Calculated properties

We ran r2SCAN on Ba2CdSeO6 in Fm-3m, No. 225 and found that its bulk modulus is 130 GPa.
We ran PBEsol on Fe3Co4Si in Cmmm, No. 65 and found that its density of states within about 0.4 eV of the Fermi level is 0.881 states/eV per atom, its spin polarisation near the Fermi level is -54.57 %, its largest spin moment on one atom is 2.679 μB and its energy relative to the P4/mmm order is 19.44 meV/atom.
When HfTi5Sn2O in Cm, No. 8 is calculated with SevenNet-0 (machine-learned potential), the volume is 16.7 Å³/atom.
When AgBi2S3Cl in P21/m, No. 11 (under biaxial strain of +1% in the (001) plane) is calculated with rSCAN, the mean electron effective mass is 0.32 m_e.
We ran LDA on IrSbP in P21/c, No. 14 (remark: doubtful) and found that its mean electron effective mass is 0.50 m_e.
We ran HSE06 on Pb4SnSe2Te3 in Imm2, No. 44 (under biaxial strain of +4.5% in the (010) plane) and found that its computed smallest direct gap is 0.983 eV, its energy relative to the unstrained cell is 26.73 meV/atom and its mean in-plane stress, positive in tension is 2.604 GPa.
When CsBrF2 in R-3m, No. 166 is calculated with DD-r2SCANH, the computed smallest direct gap is 7.881 eV.
We ran GW (G0W0@r2SCAN) on ordered Al2Se2Te0.5S0.5 in Pmm2, No. 25 (under biaxial strain of +1.5% in the (100) plane) and found that its computed band gap is 3.90 eV.
We ran LDA on ScGa2 in P6/mmm, No. 191 and found that its formation energy is -0.63 eV/atom.
We ran r2SCAN+rVV10 on ZrPtS3Se in Pm, No. 6 and found that its mean distance from the Zr site to its 6 nearest neighbours is 2.587 Å.
When RuP in Pnma, No. 62 is calculated with r2SCAN, the reflectance at 589 nm is 44.46 %, the refractive index at 589 nm is 4.037, the extinction coefficient at 589 nm is 1.924, the refractive index at 193 nm is 2.563 and the extinction coefficient at 193 nm is 2.659.
We ran r2SCAN on Pd5AuAgIn5 in Cm, No. 8 (under biaxial strain of +0.5% in the (100) plane) and found that its longest distance from Pd to its first shell of neighbours is 2.902 Å and its strain normal to the (100) plane is -0.429 %.
When Co3AgAu3 in I4mm is calculated with EAM (force field) (remark: without LO-TO splitting), the highest zone-center phonon frequency is 264 cm-1.
We ran SevenNet-l3i5 (machine-learned potential) on Sr2NaO2I in R-3m, No. 166 (remark: without LO-TO splitting) and found that its highest zone-center phonon frequency is 433 cm-1.
We ran PBEsol on V6GaRh in Pm-3 and found that its volume is 13.1 Å³/atom.
Measurements on La2O3 (C-form, Ia-3) find an optical gap of 5.6 eV (film, onset of strong absorption, UV absorption edge). We ran HSE06 on La2O3 in Pnma and found that its computed smallest direct gap is 4.113 eV.
We ran HSE06 on W2Ru5Ni in Amm2, No. 38 (under biaxial strain of +1% in the (001) plane) and found that its computed band gap is 0.00 eV.
When Ag3Zn6Ga2BO12 in I222, No. 23 (under biaxial strain of +2.25% in the (010) plane) is calculated with SOGGA11, the volume is 12.3 Å³/atom.
When Ga2Al3O8 in C2/m, No. 12 (-0.5% axial strain in the [100] direction) is calculated with r2SCAN, the density of states within about 0.4 eV of the Fermi level is 0.381 states/eV per atom, the energy relative to the unstrained cell is 0.177 meV/atom and the uniaxial stress, positive in tension is -1.049 GPa.
When Si7GeSn6 in Imm2 is calculated with MACE-MPA-0 (machine-learned potential), the volume is 26.5 Å³/atom.
When CSe2 in Pnma is calculated with rVV10, the volume is 28.1 Å³/atom.
We ran r2SCAN on Pt4Ag3Sn in I4/mmm (-2.4% biaxial strain in the (110) plane) and found that its reflectance at 589 nm is 59.80 %, its refractive index at 589 nm is 2.509, its extinction coefficient at 589 nm is 3.557, its refractive index at 193 nm is 1.536 and its extinction coefficient at 193 nm is 1.661.
We ran HSE06 on SnGeO4 in I-4m2 and found that its computed band gap is 3.30 eV.
We ran rVV10 on NbMoSe4 in Pm, No. 6 and found that its density of states within about 0.2 eV of the Fermi level is 0.625 states/eV per atom, its shear modulus (Hill average) is 27.95 GPa, its Young's modulus (Hill average) is 70.53 GPa and its Poisson's ratio (Hill average) is 0.262.